First-principles data

Compound, Space group, Case, Method, Remark, Result
ErPdAsP, P4/nmm, "(100) surface, 3.9 Å film", DFT (PBEsol), -, work function 4.27 eV
YAu₂, "I4/mmm, no. 139", "(001) facet, 13.4 Å film", DFT (PBEsol), -, work function 4.77 eV
LaBi₃In₄O₁₂, "Pm, no. 6", -, HSE06@PBE, -, theoretical band gap 3.93 eV
15R-zinc sulphide, "R3m, no. 160", "Te atom occupying a S lattice site (site 1 of 5), 1 in 15", HSE06 hybrid DFT, doubtful: it includes the strain energy of another functional's geometry, substitution energy 1.12 eV
Mg₃Y₃PdCuAl, "P3, no. 143", "neutral O interstitial defect, 27-atom cell", HSE06 hybrid DFT, -, electronic density of states near the Fermi level (within about 0.4 eV) 0.547 states/eV per atom
SrRh₂Bi₂, "P2₁/m, no. 11", "(010) facet, 4.7 Å film", DFT (PBEsol), -, surface energy 0.61 J/m²
Ta₂WRu, "Fm3̄m, no. 225", -, WC, doubtful, electronic density of states near the Fermi level (within about 0.4 eV) 0.476 states/eV per atom
K₂MgC₂O₆, "R3̄m, no. 166", "Ag atom occupying a Mg lattice site, 1 in 4", r2SCAN+D4, "doubtful: the moment doesn't fit the electron count, so bands are partly filled on this k-mesh", net μ_spin per cell 0.813 Bohr magnetons; highest spin magnetic moment among all atomic sites 0.374 Bohr magnetons